rutile ruthenium(IV) oxide, Cd_Ru, 25% Cd substitution; LDA (remark: doubtful: the average over energy may be far from the value at the Fermi level itself, and can even change the other way); DOS near E_F (about ±0.4 eV): 0.601 states/eV per atom
(100)-oriented HfRu2Si2 surface (I4/mmm), 8.1 Å thin film; r²SCAN; surface energy γ: 2.53 J m⁻²
Cu2GeHgSe3Te (Amm2); BEEF-vdW (remark: doubtful: it includes the strain energy of another functional's geometry); ΔE_f: -0.15 eV per atom
L12 scandium trialuminide (Pm-3m), V_Sc^{×}, 32-atom host supercell; rev-vdW-DF2; DOS near E_F (about ±0.4 eV): 0.350 states/eV per atom